DFT results

gas-phase reaction ZnH(tBu) → ZnH2 + Me2C=CH2 by transition-state theory on ωB97M-V//PBE0-D3(BJ) (remark: not checked against measurements) => log10[k∞(200 °C)/s⁻¹] -7.3, log10[k∞(300 °C)/s⁻¹] -3.7, log10[k∞(400 °C)/s⁻¹] -1.1
gas-phase reaction InCl2(NiPr2) → InHCl2 + iPrN=CMe2 by transition-state theory on CCSD(T)//PBE0-D3(BJ) (remark: not checked against measurements) => log10[k∞(200 °C)/s⁻¹] -3.0, log10[k∞(300 °C)/s⁻¹] -0.1, log10[k∞(400 °C)/s⁻¹] 1.8